DFT results

Formula  Space group  Case  Theory  Remark  Result
MnHgSe2  P63/mmc  -  LDA  -  electronic DOS in a window of about ±0.4 eV centered on the Fermi energy 0.451 states/eV per atom; spin polarization near E$_{F}$ -34.35 %; largest local magnetic moment (spin contribution) 2.856 μB
Pd$_{7}$InSb$_{2}$  I4/mmm  neutral vacancy on the Pd sublattice (VPd) (8-fold site), 30 atoms/cell  r2SCAN+SOC  -  electronic DOS in a window of about ±0.4 eV centered on the Fermi energy 0.358 states/eV per atom
Pd$_{3}$Cu$_{3}$In$_{2}$  Pmmm  Pt dopant on a Pd site (PtPd) (site 2 of 3), 1 in every 12 substituted  GAM  -  electronic DOS in a window of about ±0.4 eV centered on the Fermi energy 0.321 states/eV per atom
Ag$_{5}$Pb$_{2}$O$_{6}$  P$\bar{3}$1m  Fe dopant on an Ag site (FeAg) (3-fold site), 1 in every 10 substituted  PBEsol  -  electronic DOS in a window of about ±0.4 eV centered on the Fermi energy 0.153 states/eV per atom; spin polarization near E$_{F}$ -22.00 %; net magnetic moment of the simulation cell (spin only) 4.04 μB; largest local magnetic moment (spin contribution) 3.134 μB
Ge$_{5}$Te$_{6}$  C2/m  In dopant on a Ge site (InGe) (site 2 of 3), 1 in every 15 substituted  rVV10  -  electronic DOS in a window of about ±0.4 eV centered on the Fermi energy 0.495 states/eV per atom
Zr2In9  P-3  neutral In vacancy (10-fold site), 33-atom cell  PBEsol  -  electronic DOS in a window of about ±0.4 eV centered on the Fermi energy 0.413 states/eV per atom
Mo15Si2Sb10  Cm  middle pair  r2SCAN+SOC  -  electronic DOS in a window of about ±0.4 eV centered on the Fermi energy 0.519 states/eV per atom
TiNbGaC  P-6m2  Hf substituting for Nb, 1 in 8  r2SCAN  -  electronic DOS in a window of about ±0.4 eV centered on the Fermi energy 0.309 states/eV per atom
NiCu5Al2  P4/mmm  neutral Ni-on-Cu antisite (next to 4 Al and 8 Cu), 32-atom cell  PBEsol  -  electronic DOS in a window of about ±0.4 eV centered on the Fermi energy 0.393 states/eV per atom
Ba$_{2}$Mg$_{4}$Sn$_{3}$Sb  P$\bar{4}$m2  neutral Sb-on-Mg antisite (SbMg) (site 1 of 3), 40 atoms/cell  r2SCAN+SOC  doubtful  electronic DOS in a window of about ±0.4 eV centered on the Fermi energy 0.176 states/eV per atom
V$_{3}$C$_{2}$  Cmcm  -  MVS  -  electronic DOS in a window of about ±0.4 eV centered on the Fermi energy 0.472 states/eV per atom
V3P  Pm-3n  -  LDA  doubtful: the average over energy may be far from the value at the Fermi level itself, and can even change the other way  electronic DOS in a window of about ±0.4 eV centered on the Fermi energy 0.820 states/eV per atom
W$_{2}$TiMoSe$_{8}$  Pmm2  neutral W self-interstitial (W$_{\mathrm{i}}$), 24 atoms/cell  MS-PBEl  doubtful: the cells may differ in a second way, such as a distortion that only some of them made, so their differences needn't come from the stated change  electronic DOS in a window of about ±0.4 eV centered on the Fermi energy 0.365 states/eV per atom
YRhPtSi$_{2}$  I$\bar{4}$m2  -  optPBE-vdW  -  electronic DOS in a window of about ±0.4 eV centered on the Fermi energy 0.530 states/eV per atom
D019 MoIr$_{3}$  -  -  WC  -  electronic DOS in a window of about ±0.4 eV centered on the Fermi energy 0.613 states/eV per atom
CuMn$_{2}$Sn$_{2}$  Pmma  Al dopant on a Sn site (AlSn) (6-fold site), 25% Al doping  AM05  -  electronic DOS in a window of about ±0.4 eV centered on the Fermi energy 0.738 states/eV per atom; spin polarization near E$_{F}$ -24.50 %; net magnetic moment of the simulation cell (spin only) 10.2 μB; largest local magnetic moment (spin contribution) 2.907 μB